Simulation summary

orthorhombic BaNb<sub>2</sub>O<sub>6</sub> in No. 55, Ru substituting for Nb (RuNb), 1/8 substitution; DFT-r2SCAN; substitution energy E<sub>sub</sub> 7.06 eV
hexagonal Nb<sub>7</sub>Ru<sub>6</sub>B<sub>8</sub> in No. 175, Ga substituting for B (GaB) (6-fold site), 1/16 substitution; optB88-vdW (remark: doubtful: it includes the strain energy of another functional's geometry); substitution energy E<sub>sub</sub> 1.25 eV
trirutile-type MgTa<sub>2</sub>O<sub>6</sub>, Sb substituting for Ta (SbTa), 1/8 substitution; SevenNet-l3i5 (machine-learned potential); substitution energy E<sub>sub</sub> 5.06 eV
tetragonal HfNi<sub>2</sub>Si<sub>2</sub> in No. 129, Zr substituting for Hf (ZrHf), 1/8 substitution; DFT-HSE06 (remark: doubtful: it relaxed to a cell whose proportions differ from the given one's by over 8%); substitution energy E<sub>sub</sub> -0.37 eV
IrN2 in P21/c, Te substituting for Ir, 1 in 16; DFT-PBEsol; substitution energy E<sub>sub</sub> 3.49 eV
orthorhombic Mn<sub>6</sub>B<sub>2</sub>Si in No. 71, Ni substituting for Mn (NiMn) (3-fold site), 1/24 substitution; DFT-HSE06 (remark: doubtful: it includes the strain energy of another functional's geometry); substitution energy E<sub>sub</sub> -21.45 eV
B2 YbZn, Au substituting for Zn (AuZn), 1/16 substitution; r2SCAN+D3(BJ); substitution energy E<sub>sub</sub> -1.15 eV
monoclinic V<sub>11</sub>Ru in No. 12, Mn substituting for vanadium (Mn<sub>V</sub>) (site 1 of 5), 1/22 substitution; DFT-HSE06; substitution energy E<sub>sub</sub> 0.94 eV
trigonal Hf<sub>2</sub>ZrSe<sub>2</sub>Te<sub>4</sub> in No. 156, Sb substituting for Se (SbSe) (next to 3 Zr), 1/8 substitution; PET-OMat-S (machine-learned potential) (remark: doubtful: it includes the strain energy of another functional's geometry); substitution energy E<sub>sub</sub> 2.12 eV
delta′-Ti<sub>2</sub>N, Mo substituting for Ti (MoTi), 1/20 substitution; DFT-PBEsol; substitution energy E<sub>sub</sub> 1.33 eV
zinc blende SiGe, Re substituting for Si (ReSi), 1/27 substitution; AM05 (remark: doubtful); substitution energy E<sub>sub</sub> 3.40 eV
cubic ScMnFe<sub>4</sub> in No. 216, Ru substituting for Fe (RuFe), 1/16 substitution; PET-OMat-S (machine-learned potential); substitution energy E<sub>sub</sub> -0.01 eV
tetragonal In<sub>2</sub>Al<sub>5</sub>Sb<sub>7</sub> in No. 119, Cd substituting for Al (CdAl) (site 3 of 3), 1/10 substitution; optB88-vdW; substitution energy E<sub>sub</sub> 0.92 eV
rhombohedral Mg<sub>3</sub>Rh<sub>3</sub>Ge in No. 166, In substituting for Mg (InMg), 1/12 substitution; optB88-vdW (remark: doubtful: it includes the strain energy of another functional's geometry); substitution energy E<sub>sub</sub> 0.35 eV
HgZn2Se3 in Cc, As substituting for Se (site 2 of 3), 1 in 18; DFT-r2SCAN; substitution energy E<sub>sub</sub> 1.86 eV
cubic TiRh<sub>3</sub> in No. 221, Bi substituting for Ti (BiTi), 1/8 substitution; PET-OMat-S (machine-learned potential); substitution energy E<sub>sub</sub> 2.82 eV
cubic Pd<sub>2</sub>AgTe<sub>4</sub> in No. 227, Bi substituting for Ag (BiAg), 1/8 substitution; PBEsol+SOC (remark: doubtful); substitution energy E<sub>sub</sub> 0.51 eV
orthorhombic PtSi in Pnma, Cd substituting for Si, 1 in 16; rev-vdW-DF2 (remark: doubtful: it includes the strain energy of another functional's geometry); substitution energy E<sub>sub</sub> 0.42 eV
monoclinic Cu<sub>2</sub>SnS<sub>3</sub> in No. 9, Ni substituting for Cu (NiCu) (site 2 of 2), 1/12 substitution; MACE-MPA-0 (machine-learned potential); substitution energy E<sub>sub</sub> 0.26 eV
ScCo2ZnGe2 in P-3m1, Mg substituting for Zn, 1 in 6; DFT-HSE06; substitution energy E<sub>sub</sub> -0.05 eV
tetragonal Cu<sub>2</sub>ZnGaTe<sub>4</sub> in No. 121, Fe substituting for Zn (FeZn), 1/4 substitution; r2SCAN+rVV10; substitution energy E<sub>sub</sub> 1.08 eV
monoclinic Li<sub>4</sub>Ca<sub>3</sub>Si<sub>2</sub>N<sub>6</sub> in No. 12, O substituting for N (ON) (4-fold site), 1/12 substitution; DFT-PBEsol; substitution energy E<sub>sub</sub> -0.88 eV
Na2BeGeSe4 in I-4, Al substituting for Ge, 1 in 4; SCAN+rVV10 (remark: doubtful: it includes the strain energy of another functional's geometry); substitution energy E<sub>sub</sub> -0.59 eV
tetragonal WCo<sub>8</sub> in No. 139, Zn substituting for Co (ZnCo) (next to 10 Co and 2 W), 1/24 substitution; DFT-r2SCAN; substitution energy E<sub>sub</sub> 0.12 eV